DFT results

With DFT-r2SCAN, we obtain for tetragonal ordered MgZr0.5Ti0.5 (No. 99) a magnetic moment of 0.0 μB/atom.

Calculations on monoclinic Nb4Hf2C3P3 (No. 15) with DFT-r2SCAN yield a Hf 5d electron count per atom (filled states) of 3.0, a Nb 4d electron count per atom (filled states) of 4.1, a band center ε_4d − EF of occupied Nb states of -3.68 eV, a C 2p electron count per atom (filled states) of 3.2, a band center ε_2p − EF of occupied C states of -4.31 eV and a P 3p electron count per atom (filled states) of 3.7.

Calculations on orthorhombic Al2CuPd6 (No. 69) with DFT-r2SCAN (remark: metallic, and in good metals electrons carry most of the heat) yield a Pugh's ductility index (B/G) of 2.88, a longitudinal wave velocity of 5.05 km s⁻¹, a transverse sound velocity of 2.46 km s⁻¹, a Debye velocity of 2.76 km s⁻¹, a characteristic Debye temperature Θ of 341 K and a minimum lattice thermal conductivity κ_min of 0.95 W/(m·K).

Calculations on monoclinic V2CrFrO7 (No. 13) with r2SCAN+U yield a mean atomic volume of 14 Å³ per atom.

With DFT-r2SCAN, we obtain for ZrRhBi (F-43m) a Pugh's ductility index (B/G) of 2.35, a longitudinal wave velocity of 4.54 km s⁻¹, a transverse sound velocity of 2.37 km s⁻¹, a Debye velocity of 2.65 km s⁻¹, a characteristic Debye temperature Θ of 282 K and a minimum lattice thermal conductivity κ_min of 0.66 W/(m·K).

With DFT-HSE06, we obtain for orthorhombic PuRa2N3 (No. 63) a calculated direct gap Eg^dir of 0.89 eV.

With DFT-r2SCAN, we obtain for Rh2Pd2Pt3 (C2/m) a modulus of rigidity (G) of 87.7 GPa, a Young's modulus E of 233 GPa, a Poisson's ratio ν of 0.33, a density ρ of 16.1 g/cm³, a K of 223 GPa and a universal elastic anisotropy index of 0.64.

Calculations on tetragonal CoTlLiF6 (No. 102) with r2SCAN+U yield a magnitude of the Co spin magnetic moment with spin-orbit coupling of 2.64 Bohr magnetons.

With DFT-r2SCAN, we obtain for tetragonal Rh4Mg3Ge (No. 139) a Mg–Rh nearest-neighbor distance of 2.60 angstrom and a Rh–Ge nearest-neighbor distance of 2.60 angstrom.

With r2SCAN+rVV10, we obtain for triclinic C7H13N3O3 (No. 2) an average Bader volume of C of 6.9 Å³, an average Bader volume of H of 5.2 Å³, an average Bader volume of O of 16.5 Å³ and an average Bader volume of N of 12.9 Å³.

Calculations on monoclinic ZnPdCa2 (No. 11) with DFT-r2SCAN yield an incompressibility of 42 GPa.

Calculations on hexagonal PtBaSb (No. 187) with r2SCAN+rVV10 yield an interband ε2 at 0.5 eV of 1.2, an interband ε2 at 0.75 eV of 2.0, an interband ε2 at 1 eV of 4.4, an interband ε2 at 1.25 eV of 24, an interband ε2 at 1.5 eV of 17 and an interband ε2 at 2 eV of 7.5.

With DFT-r2SCAN, we obtain for monoclinic CrAlGa2S6 (No. 15) a maximum local spin magnetic moment μ_spin within a sphere of 2.73 Bohr magnetons.

Calculations on orthorhombic PuCuBaS3 (No. 63) with DFT-r2SCAN yield a Pu local moment of 4.72 Bohr magnetons.

Calculations on NaClO2 (C2/c) with DFT-r2SCAN yield a heat of formation of -0.7 eV atom⁻¹. When it is measured, the formation enthalpy is -0.7876 eV/atom (298 K).

Calculations on rhombohedral CoFe4 (No. 166) with DFT-r2SCAN yield a width of the energy range where the principal components of Re ε differ in sign of 0.00 eV and an absorptive part ε2 of the interband dielectric function averaged from 800 to 2500 nm of 27.

With DFT-r2SCAN, we obtain for orthorhombic Fe2ScSi2 (No. 57) an electric field gradient Vzz at Sc of 1.93 ×10²¹ V/m², a Sc quadrupolar asymmetry parameter ηQ of 0.17, a Sc NQCC (absolute value) of 10.3 MHz and a highest ν_NQR(Sc) of 2.19 MHz.

Calculations on rhombohedral Bi2AuSr4 (No. 166) with r2SCAN+rVV10 yield a stiffness matrix element C11 of 54.8 GPa, a stiffness matrix element C12 of 21.2 GPa, a stiffness matrix element C13 of 21.4 GPa, a stiffness matrix element C33 of 55.7 GPa, a stiffness matrix element C44 of 18.3 GPa and a stiffness matrix element C14 of 3.4 GPa.

With r2SCAN+rVV10, we obtain for monoclinic RaSe2 (No. 15) an electron effective mass m* of 0.32 m0.

With DFT-HSE06, we obtain for orthorhombic Ba3Se2S (No. 71) a calculated energy gap of 2.9 eV.

Calculations on orthorhombic MgLa2Sr (No. 71) with DFT-r2SCAN yield a La NQCC (absolute value) of 60.6 MHz, a highest ν_NQR(La) of 11.7 MHz, an electric field gradient Vzz at Mg of 0.32 ×10²¹ V/m², a Mg quadrupolar asymmetry parameter ηQ of 0.57, a Mg NQCC (absolute value) of 1.53 MHz and a highest ν_NQR(Mg) of 0.436 MHz.

With DFT-r2SCAN, we obtain for Na3Sr2PdO6 (C2/m) a 4d-projected local density of states at the Fermi level per eV per strontium atom of 0.072, a 4d-projected local density of states at the Fermi level per eV per palladium atom of 1.71 and a 2p-projected local density of states at the Fermi level per eV per oxygen atom of 0.70.

Calculations on orthorhombic ZnAu3Sr2 (No. 69) with DFT-r2SCAN yield a mean atomic volume of 25 Å³ per atom.

Calculations on orthorhombic MnSmCsSe3 (No. 63) with r2SCAN+rVV10 yield a VB1–VB2 splitting in the spin channel of the VBM of 0.00 eV.